First-principles data

r2SCAN+rVV10 gives BiIn4Se3 [I4/mmm] a density of 7.19 g/cm^3, an E_compound − E_competing phases of 66 meV per atom, a cohesive energy Ec of 3.09 eV atom⁻¹ and a density of states at the Fermi energy of 0.34 per eV per atom. HSE06 predicts that Mg₂ZnO₃ [Immm, orthorhombic] has a theoretical E_gap of 4.76 eV. r2SCAN gives Ti2Rh6B [Fm-3m] a formation energy from the elements of -0.73 eV atom⁻¹. isotropic Eliashberg theory in r2SCAN predicts that Ti4O [Pmmm] has an isotropic Eliashberg Tc of 0.3 K. r2SCAN predicts that Sc₂IrIn [P4/mmm, tetragonal] has a formation energy from the elements of -0.83 eV atom⁻¹. In the lab, AlN (P63mc) shows a thermal conductivity of 180 W/(m K) (wurtzite, ceramic) and a thermal conductivity of 285 W/(m K) (hexagonal). HSE06 predicts that wurtzite AlN has a κph(300 K) along a from HSE06 Boltzmann transport calculations of 351.14 W/(m K), a HSE06-BTE κl ∥ b at 300 K of 351.14 W/(m K), a lattice thermal cond. κ_latt ∥ c (T = 300 K, HSE06, Boltzmann eq.) of 314.64 W/(m K), a mean free path above which phonons carry half of the heat at 300 K (Boltzmann transport, HSE06) of 275.2 nm, an isotropic average of κl at 300 K in the absence of isotopic disorder (HSE06 Boltzmann transport calculation) of 339.30 W/(m K) and a 4ph share of the total scattering rate of heat-carrying phonons at 300 K (HSE06 phonon BTE) of 2.1 %. r2SCAN+rVV10 predicts that Sc₄SbTe₃ [I4/mmm, tetragonal] has a theoretical E_gap of 0.00 eV. HSE06 predicts that CdAl₄As₄Se [R3m, rhombohedral] has a κph(300 K) along a from HSE06 Boltzmann transport calculations of 21.79 W/(m K), a HSE06-BTE κl ∥ b at 300 K of 21.79 W/(m K), a lattice thermal cond. κ_latt ∥ c (T = 300 K, HSE06, Boltzmann eq.) of 5.84 W/(m K), a mean free path above which phonons carry half of the heat at 300 K (Boltzmann transport, HSE06) of 78.7 nm, an isotropic average of κl at 300 K in the absence of isotopic disorder (HSE06 Boltzmann transport calculation) of 16.62 W/(m K) and a 4ph share of the total scattering rate of heat-carrying phonons at 300 K (HSE06 phonon BTE) of 14.7 %.